Calculated properties

According to r2SCAN+U shifted to the HSE06 gap, BaCaTiF7 (P2_1/c) has a n(589 nm) at 26° from the a axis of 1.52, a refractive index along the b axis at 589 nm of 1.53 and a n at 589 nm along the indicatrix axis 28° from the crystallographic c axis of 1.54.
At the r2SCAN+rVV10 level, C16H12CoN6S2 (C2/c) shows a DOS effective mass m_d* of the conduction band of 9.1 mₑ, a conduction-band effective DOS at room temperature of 6.9e+20 cm⁻³, an energy difference from the first conduction band to the next with the same spin of 0.00 eV, an energy separation to the opposite-spin conduction band minimum of 1.14 eV, a m_h of 34 mₑ and a m_dh* of 7.7 mₑ.